First-principles data

We ran PBEsol ΔSCF on r²SCAN+rVV10 geometries on a C atom (bonded to 2 H, C and Ru, and to Mo of the surface) of intact adsorbed RuCpEt(CO)2 on clean Mo(110) (adsorbate coverage of 0.89 per nm²) (remark: not checked against measurements) and found that its core-level C 1s binding-energy shift (relative to C bonded to 2 H, C and Ru in gaseous RuCpEt(CO)2, after adding the adsorbate-free surface's work function) is -0.69 eV. We ran r²SCAN ΔSCF on r²SCAN+rVV10 geometries on a C atom (bonded to H, 2 C and Mg; one of 4 alike) of intact adsorbed MgCp2 on bare Si(100), with buckled dimers (p(2×2)) (coverage 0.85 per nm²) (remark: not checked against measurements; partly dissociated, with a bond stretched by over 18%; less sure, as electrons probably drifted into a level that the hole pulls down) and found that its core-level C 1s binding-energy shift (relative to C bonded to H, 2 C and Mg in gaseous MgCp2) is -0.17 eV and its final-state (screening) part of the C 1s shift (relative to C bonded to H, 2 C and Mg in gaseous MgCp2) is -2.18 eV.